orthorhombic barium metaniobate (BaNb2O6) in Pbam / DFT-r2SCAN / mean phonon frequency ⟨ω⟩ for Ba atoms: 93 1/cm / mean phonon frequency ⟨ω⟩ for Nb atoms: 249 1/cm / mean phonon frequency ⟨ω⟩ for O atoms: 416 1/cm
monoclinic Ca2TiNbO6 in P21/m / r²SCAN+U / mean phonon frequency ⟨ω⟩ for Ca atoms: 205 1/cm / mean phonon frequency ⟨ω⟩ for Ti atoms: 288 1/cm / mean phonon frequency ⟨ω⟩ for Nb atoms: 255 1/cm / mean phonon frequency ⟨ω⟩ for O atoms: 406 1/cm